Simulation summary

Task: estimate the DFT-r2SCAN result for the In2AlAs3(110) surface in C2221 (11.3 Å thick film).
Answer: VBM depth below vacuum 4.83 eV

Q: What does r2SCAN+SOC give for the CaYAgS3(100) surface in P21/m (14.6 Å thick film)?
A: The VBM depth below vacuum is 5.63 eV.

Task: estimate the r2SCAN+rVV10 result for the (11-20) surface of BaMnPtO6 in P312 (5.1 Å film).
Answer: VBM depth below vacuum 6.43 eV

Q: What does DFT (LDA) give for the CsTlZn2Sb2(11-20) surface in P-3m1 (11.3 Å thick film)?
A: The VBM depth below vacuum is 3.72 eV.

Task: estimate the DFT-PBEsol result for the BaCuBiTe3(010) surface in P21/m (4.4 Å thick film).
Answer: VBM depth below vacuum 4.43 eV

Task: estimate the r2SCAN+D3(BJ)-ATM result for a 2D form of ZrSSe in Pmn21 (2 layers thick).
Answer: VBM depth below vacuum 6.23 eV

Q: What does WC give for the ordered Ga0.2Al0.8P0.8As0.2(010) surface in Cm (5.8 Å thick film)?
A: The VBM depth below vacuum is 5.35 eV.

Q: What does WC give for a 2D form of In4S5Br (far configuration) (remark: doubtful)?
A: The VBM depth below vacuum is 4.57 eV.

Q: What does HISS give for the ordered Mg0.25Zn0.75Se0.75Te0.25(11-20) surface in P3m1 (10.3 Å thick film)?
A: The VBM depth below vacuum is 6.19 eV.

Q: What does DFT (LDA) give for the (11-20) surface of KO3Br in R3m (8.9 Å film)?
A: The VBM depth below vacuum is 6.85 eV.

Q: What does DFT-PBEsol give for the GaAl2N3(100) surface in C2/m (18.5 Å thick film)?
A: The VBM depth below vacuum is 4.73 eV.

Q: What does DFT-PBEsol give for a (100)-oriented film of K2CaBr4 (approximately 12 Å thick, indexed in the ordered unit cell, with I on the outermost Br sites)?
A: The VBM depth below vacuum is 5.85 eV.

Task: estimate the DFT-PBEsol result for the (100) surface of Hg2Zn3Te5 in I-4m2 (6.6 Å film).
Answer: VBM depth below vacuum 4.92 eV

Q: What does DFT-r2SCAN give for the (11-20) surface of SnGe4SSe4 in R3m (7.9 Å film)?
A: The VBM depth below vacuum is 5.06 eV.

Q: What does DFT-HSE06 give for the K2NaSbO4(100) surface in I-4 (9.2 Å thick film)?
A: The VBM depth below vacuum is 7.18 eV.

Task: estimate the DFT-PBEsol result for a (001) film of MgAs2 (about 8 Å thick).
Answer: VBM depth below vacuum 4.51 eV